{"compound": "LuRu3B2", "space_group": "P6/mmm", "method": "r2SCAN", "average partial charge on lutetium by Bader partitioning [e]": 1.65, "average partial charge on ruthenium by Bader partitioning [e]": -0.36, "average partial charge on boron by Bader partitioning [e]": -0.28}
{"compound": "NdIrGe", "space_group": "Pnma", "method": "r2SCAN", "average partial charge on neodymium by Bader partitioning [e]": 1.53, "average partial charge on iridium by Bader partitioning [e]": -1.38, "average partial charge on germanium by Bader partitioning [e]": -0.15}
{"compound": "CrSbSe3", "space_group": "Pnma", "method": "r2SCAN+rVV10", "average partial charge on chromium by Bader partitioning [e]": 1.25, "average partial charge on antimony by Bader partitioning [e]": 1.01, "average partial charge on selenium by Bader partitioning [e]": -0.75}
{"compound": "SrCa2Al9", "space_group": "R-3m", "method": "r2SCAN", "average partial charge on strontium by Bader partitioning [e]": 1.27, "average partial charge on calcium by Bader partitioning [e]": 1.27, "average partial charge on aluminum by Bader partitioning [e]": -0.42}